First-principles data

Task: estimate the transition-state theory on HSE06-D3(BJ)//r²SCAN+rVV10 result for the reaction [C4H9S]* + ZnEt2 → Et* + [C4H9S]ZnEt (ZnEt2 = diethylzinc) at a full inhibitor layer of butanethiol (bound by BuSH + OH* → C4H9S* + H2O; 3.3 per nm²) on a-HfO₂ slab with 6.7 surface OH per nm² (1.19 nm² cell, gas at 10 Pa) (remark: not checked against measurements; from a constrained structure, not a true saddle; in the adsorbed product the ligand only bridges to the surface; one patch of a glass that a learned potential made; the constraint may raise the top; with estimated vibrations).
Answer: lg(r_net / s⁻¹) per site, competing pathways excluded, T = 150 °C -6.4, lg(r_net / s⁻¹) per site, competing pathways excluded, T = 250 °C -4.3 and lg(r_net / s⁻¹) per site, competing pathways excluded, T = 350 °C -2.8

Task: estimate the transition-state theory on rev-vdW-DF2//r²SCAN+rVV10 result for the reaction [C4H9Si]H* + Ru(EtCp)2 → [C4H9Si]Ru(EtCp)* + EtCpH (Ru(EtCp)2 = bis(ethylcyclopentadienyl)ruthenium) at a full inhibitor layer of butylsilane (bound by SiH3(nBu) → SiC4H10* + H2; 6.3 per nm²) on bare (0001) face of ruthenium (1.57 nm² cell, gas at 10 Pa) (remark: not checked against measurements; from a constrained structure, not a true saddle; the final products' energy is unknown; the reference layer relaxed to a lower form; with estimated vibrations).
Answer: lg(r_net / s⁻¹) per site, competing pathways excluded, T = 150 °C -123.3, lg(r_net / s⁻¹) per site, competing pathways excluded, T = 250 °C -100.1 and lg(r_net / s⁻¹) per site, competing pathways excluded, T = 350 °C -84.2

Task: estimate the transition-state theory on r²SCAN+rVV10 result for the reaction C4H11O3Si* + H2 → Si(nBu)(OH)3 + H* at a full inhibitor layer of butyltrihydroxysilane (bound by Si(nBu)(OH)3 → SiC4H11O3* + ½ H2; 5.4 per nm²) on bare (111) face of copper (1.48 nm² cell, gas at 10 Pa) (remark: this method missed its lab check on layers' densities and losses; may be too slow, as its settled product isn't used; other bonds change too; the reference surface relaxed to a lower form; the saddle may be that of another motion; the top comes before the co-reactant splits).
Answer: lg(r_net / s⁻¹) per site, competing pathways excluded, T = 150 °C -12.4, lg(r_net / s⁻¹) per site, competing pathways excluded, T = 250 °C -9.2, lg(r_net / s⁻¹) per site, competing pathways excluded, T = 350 °C -7.3 and lg(r_net / s⁻¹) per site, competing pathways excluded, T = 450 °C -5.9

Q: What does transition-state theory on rev-vdW-DF2//r²SCAN+rVV10 give for the reaction [C5H7O2]* + RuCpEt(CO)2 → Et* + [C5H7O2]Ru(C5H5)(CO)2* (RuCpEt(CO)2 = dicarbonyl(cyclopentadienyl)(ethyl)ruthenium) at a full inhibitor layer of acetylacetone (enol) (bound by Hacac → C5H7O2* + ½ H2; 3.4 per nm²) on clean TiN(100) (1.78 nm² cell, gas at 10 Pa) (remark: not checked against measurements; from a constrained structure, not a true saddle; its electronic state is in doubt; the final products' energy is unknown; with estimated vibrations)?
A: The lg(r_net / s⁻¹) per site, competing pathways excluded, T = 150 °C is -56.0, the lg(r_net / s⁻¹) per site, competing pathways excluded, T = 250 °C is -45.7 and the lg(r_net / s⁻¹) per site, competing pathways excluded, T = 350 °C is -38.6.

Task: estimate the transition-state theory on r²SCAN+rVV10 result for the reaction [C6H5FN]* + MoCl5 → Cl* + [C6H5FN]MoCl4* at a full inhibitor layer of FC6H4NH2 (bound by FC6H4NH2 → C6H5NF* + ½ H2; 2.7 per nm²) on bare (110) face of tungsten (1.48 nm² cell, gas at 10 Pa) (remark: not checked against measurements; each molecule is taken to wait as the bound ion; from a constrained structure, not a true saddle; the adsorbed precursor is ionized, so this holds only at about one per cell; the product can fall back, so it assumes a further step that takes 1 s; with estimated vibrations).
Answer: lg(r_net / s⁻¹) per site, competing pathways excluded, T = 250 °C 0.6, lg(r_net / s⁻¹) per site, competing pathways excluded, T = 400 °C -0.3 and lg(r_net / s⁻¹) per site, competing pathways excluded, T = 550 °C -2.8

Task: estimate the transition-state theory on rev-vdW-DF2//r²SCAN+rVV10 result for the reaction Ru(tmm)(CO)3 → Ru(tmm)(CO)2* + CO (Ru(tmm)(CO)3 = tricarbonyl(trimethylenemethane)ruthenium) at a full inhibitor layer of (tert-butyl)(dimethylamino)dimethylsilane (bound by SiMe2(tBu)(NMe2) + H* → SiC6H15* + C2H7N; 0.7 per nm²) on methylated amorphous SiO₂ with 2.8 × 10¹⁴ Si-CH₃/cm² and 1.4 × 10¹⁴ OH/cm² (SiOCH model) (1.45 nm² cell, gas at 10 Pa) (remark: not checked against measurements; a spectator ligand has slipped on or left its metal; from a constrained structure, not a true saddle; one patch of a glass that a learned potential made; the constraint may raise the top; the slab may have a lower form; the true top may be higher; with estimated vibrations).
Answer: lg(r_net / s⁻¹) per site, competing pathways excluded, T = 150 °C -24.9, lg(r_net / s⁻¹) per site, competing pathways excluded, T = 250 °C -20.2 and lg(r_net / s⁻¹) per site, competing pathways excluded, T = 350 °C -17.0

Task: estimate the transition-state theory on rev-vdW-DF2//r²SCAN+rVV10 result for the reaction Hf(NEtMe)4 → Hf(NEtMe)3* + NEtMe* (Hf(NEtMe)4 = tetrakis(ethylmethylamido)hafnium) on O-precovered Mo(110) (θ = 0.5 ML, threefold hollows, 2×1 structure) (1.12 nm² cell, gas at 10 Pa) (remark: this method missed its lab check on sticking probabilities; a lower path may exist; crowded by its periodic images; the product can fall back, so it assumes a further step that takes 1 s).
Answer: lg(r_net / s⁻¹) per site, competing pathways excluded, T = 150 °C -1.0, lg(r_net / s⁻¹) per site, competing pathways excluded, T = 250 °C -1.0, lg(r_net / s⁻¹) per site, competing pathways excluded, T = 350 °C -3.3 and lg(r_net / s⁻¹) per site, competing pathways excluded, T = 450 °C -5.7